Calculated properties

[r2SCAN+rVV10] RbCuScSe3 [Cmcm]: reflectance dip wavelength = 650 nm, reflectance at the local minimum of the reflection spectrum = 12 %
[DFT-r2SCAN] La3IrGa3Sn2 [P-62m]: reflectance dip wavelength = 520 nm, reflectance at the local minimum of the reflection spectrum = 49 %
[DFT-r2SCAN] Sr2AgAu [Pmc21]: reflectance dip wavelength = 490 nm, reflectance at the local minimum of the reflection spectrum = 49 %
[DFT-r2SCAN] Zr5Ru4Pd [P4/mmm]: reflectance dip wavelength = 450 nm, reflectance at the local minimum of the reflection spectrum = 45 %
[r2SCAN+rVV10] Pd3Au3Te8 [R-3m]: reflectance dip wavelength = 620 nm, reflectance at the local minimum of the reflection spectrum = 48 %
[r2SCAN+rVV10] La2IrCl [R-3m]: reflectance dip wavelength = 570 nm, reflectance at the local minimum of the reflection spectrum = 19 %
[DFT-r2SCAN] Y8C3NSe3 [R-3m]: reflectance dip wavelength = 420 nm, reflectance at the local minimum of the reflection spectrum = 23 %
[DFT-r2SCAN] RuCuAl [Cmmm]: reflectance dip wavelength = 740 nm, reflectance at the local minimum of the reflection spectrum = 53 %
[DFT-r2SCAN] Ni2InGa5 [Immm]: reflectance dip wavelength = 460 nm, reflectance at the local minimum of the reflection spectrum = 56 %
[DFT-r2SCAN] FeBON [P4/nmm]: reflectance dip wavelength = 460 nm, reflectance at the local minimum of the reflection spectrum = 25 %
[DFT-r2SCAN] NiAs-type aluminium phosphide [P63/mmc]: reflectance dip wavelength = 400 nm, reflectance at the local minimum of the reflection spectrum = 42 %
[r2SCAN+rVV10] Nb2NiSe6 [C2/m]: reflectance dip wavelength = 460 nm, reflectance at the local minimum of the reflection spectrum = 33 %
[DFT-r2SCAN] BiPd2O4 [P-1]: reflectance dip wavelength = 420 nm, reflectance at the local minimum of the reflection spectrum = 28 %
[DFT-r2SCAN] La4Ag3Au [P4/mmm]: reflectance dip wavelength = 630 nm, reflectance at the local minimum of the reflection spectrum = 51 %
[DFT-r2SCAN] YNiP [P-6m2]: reflectance dip wavelength = 420 nm, reflectance at the local minimum of the reflection spectrum = 23 %
[DFT-r2SCAN] Mg6In5Ge [P2/m]: reflectance dip wavelength = 650 nm, reflectance at the local minimum of the reflection spectrum = 69 %